Simulation summary

r²SCAN gives PaCeN2Te in I4mm a net magnetic moment μ of 0.20 μB/atom.